DFT results

Calculations on the (101) surface plane of B19 TiAu martensite (outermost layer Au, subsurface Au) with r²SCAN yield an electron work function of 4.53 eV.
Calculations on the (001) surface plane of Y2Ru4IrB4 (yttrium ruthenium iridium boride) in Fmmm, orthorhombic (outermost layer Ru2Ir, subsurface 2 B) with r²SCAN yield an electron work function of 4.50 eV.
With r²SCAN, we obtain for the (100) surface of C15 NbCo2 in Fd-3m (ending in 2 Co over Nb) an electron work function of 4.21 eV.
With r²SCAN, we obtain for the (10-1) surface of Eu3NbO6 in P21/c (ending in O over O and O) an electron work function of 3.15 eV.
With r²SCAN, we obtain for the (110) surface of ScFe4Al in F-43m (ending in half a plane of Fe over ScFe2Al) an electron work function of 3.73 eV.
Calculations on the (111) surface of BaPtSi in P213 (ending in Pt over 3 Si) with r²SCAN yield an electron work function of 3.74 eV.
With r²SCAN, we obtain for the (111) surface plane of CsCl-type HoCd (outermost layer a half layer of Cd, subsurface Ho) an electron work function of 3.32 eV.
With r²SCAN, we obtain for the (101) surface of SrNi2As2 in I4/mmm (ending in As over Ni) an electron work function of 4.40 eV.